Simulation summary

La2PdSi3 [Fmmm], Ca substituting for La (next to 4 Pd and 8 Si), 1 in 8 | SCAN+rVV10 (remark: doubtful: it includes the strain energy of another functional's geometry) | substitution energy: 0.7 eV
Ag2Al2Sr [No. 67], Cd_Al (4-fold site), 1 in 12 | optB88-vdW (remark: doubtful: it includes the strain energy of another functional's geometry) | substitution energy: 0.2 eV
Au2In2SnSb [P-4m2], Bi substituting for Sb, 1 in 4 | OFR2 (remark: doubtful: it includes the strain energy of another functional's geometry) | substitution energy: 0.0 eV
Ti4O5 [I4/m], H substituting for O (4-fold site), 1 in 20 | MACE-MPA-0 (machine-learned potential) | substitution energy: 4.8 eV